crystal; case; method; remark; result
short-circuited Mo(110)/Hf0.5Zr0.5O2(001)/Mo(110) capacitor with a polar Pca2_1 film; 8 cation planes thick, ordered alloy, bcc Mo strained to fit the film, abrupt single-domain model, polarization counted from cubic fluorite, polarized from bottom to top, with one O vacancy between cation planes 3 and 4 from the bottom, on a site that is fourfold in the bulk, one per 79 Å², neutral cell; PBEsol with a finer k-mesh on r2SCAN+rVV10 geometries; not checked against measurements; E_f(vacancy) (vs. O2 at 0 K, uncorrected) 6.06 eV
(001)-oriented polar orthorhombic Hf0.5Zr0.5O2 (space group Pca2_1) between short-circuited titanium-terminated TiN(111) electrodes; 8 cation planes thick, ordered alloy, rock-salt TiN strained to fit the film, abrupt single-domain model, polarization counted from cubic fluorite, polarized from bottom to top, with one O vacancy between cation planes 6 and 7 from the bottom, on a site that is fourfold in the bulk, one per 79 Å², neutral cell; r2SCAN+rVV10; "not checked against measurements; the film became distorted at an interface"; "E_f(vacancy) (vs. O2 at 0 K, uncorrected) 6.17 eV; Bader electron transfer from the defect to the bottom electrode atoms -0.01; number of electrons donated by the defect to the top electrode's own atoms (Bader analysis) -0.03"
short-circuited Ru(0001)/Hf0.5Zr0.5O2(111)/Ru(0001) capacitor with a polar Pca2_1 film; 6 cation planes thick, ordered alloy, hcp Ru strained to fit the film, abrupt single-domain model, polarization counted from cubic fluorite, polarized from bottom to top, with one O vacancy just above cation plane 5 from the bottom (by its place in the cubic fluorite), on a site that is fourfold in the bulk, one per 45 Å², neutral cell; RPBE on r2SCAN+rVV10 geometries; not checked against measurements; E_f(vacancy) (vs. O2 at 0 K, uncorrected) 5.09 eV
MFM capacitor at 0 V (ferroelectric: Pca21 Hf0.5Zr0.5O2 (111), both electrodes: Rh (111)); 6 cation planes thick, ordered alloy, fcc Rh strained to fit the film, abrupt single-domain model, polarization counted from cubic fluorite, polarized from bottom to top, with one O vacancy just under cation plane 6 from the bottom (by its place in the cubic fluorite), on a site that is threefold in the bulk, one per 45 Å², neutral cell; PBEsol on r2SCAN+rVV10 geometries; not checked against measurements; E_f(vacancy) (vs. O2 at 0 K, uncorrected) 4.39 eV
MFM capacitor at 0 V (ferroelectric: Pca21 Hf0.5Zr0.5O2 (111), both electrodes: Pt (111)); 6 cation planes thick, ordered alloy, fcc Pt strained to fit the film, abrupt single-domain model, polarization counted from cubic fluorite, polarized from bottom to top, with one O vacancy just under cation plane 2 from the bottom (by its place in the cubic fluorite), on a site that is threefold in the bulk, one per 45 Å², neutral cell; LDA on r2SCAN+rVV10 geometries; "not checked against measurements; an electrode reconstructed; the defect is spread over several sites"; E_f(vacancy) (vs. O2 at 0 K, uncorrected) 3.93 eV